First-principles data

TcNi2 (Immm), (001) surface, no spin
functional: r²SCAN
work function: 5.10 eV